{"compound": "pristine Re(0001) surface", "system": "etch step CCl4(g) → CCl3 (on 2 Re) + Cl (on 3 Re), where the CCl3 is held only through its Cl, with no bond from its C to the surface (CCl4 breaking its C-Cl bond), simulation cell with a 1.05 nm² cross-section parallel to the surface", "method": "r2SCAN+rVV10", "atomic charge of the reacting Re atom at the transition state from Bader analysis [e]": 0.13, "atomic charge of the reacting C atom at the transition state from Bader analysis [e]": 0.35, "atomic charge of the reacting Cl atom at the transition state from Bader analysis [e]": -0.36}